DFT results

| Crystal | Symmetry | Functional | ΔH_f [eV/atom] |
|---|---|---|---|
| LuGaZrSn4O13 | C2/m | DFT-HSE06 | -2.2 |